First-principles data

rearranged form of amorphous SiO2 with F, one impact of a neutral 25 eV Ar atom, incident along the normal, on a line that passes 0.56 Å from F 1.4 Å below the top and 0.92 Å from Si 2.3 Å below the top, slab at 0 K
functional: r2SCAN
remark: not checked against measurements; one trajectory, not a mean; a learned potential made the glass
net impact-induced energy change after slab relaxation, counting departed species at rest and taking the unimpacted slab plus free projectile as zero: 3.64 eV

adsorbate-free buckled-dimer Si(100)-p(2×2) surface, one impact of a neutral 25 eV Ar atom, impact along the surface normal, target point offset 0.1 Å from the highest Si, lateral distances 0.10 Å to top Si and 1.82 Å to subsurface Si (1.4 Å deep), substrate temperature 0 K
functional: RPBE on r2SCAN geometries
remark: not checked against measurements; one trajectory, not a mean
net impact-induced energy change after slab relaxation, counting departed species at rest and taking the unimpacted slab plus free projectile as zero: 2.86 eV

bare monoclinic HfO2(-111), one impact of a neutral 25 eV Cl atom, incident along the normal, on a line that passes 0.80 Å from O 1.2 Å below the top and 1.59 Å from Hf 1.2 Å below the top, slab at 0 K
functional: r2SCAN+rVV10 on r2SCAN geometries
remark: not checked against measurements; one trajectory, not a mean
lasting energy change (of the relaxed slab holding the Cl and whatever left it, at rest, over the untouched slab and the free projectile): -0.21 eV

bare W(100), one impact of a neutral 15 eV He atom, incident along the normal, on a line that passes 1.18 Å from W at the top and 1.37 Å from W 1.5 Å below the top, slab at 0 K
functional: RPBE on r2SCAN geometries
remark: not checked against measurements; one trajectory, not a mean
lasting energy change (of the relaxed slab holding the He and whatever left it, at rest, over the untouched slab and the free projectile): 5.44 eV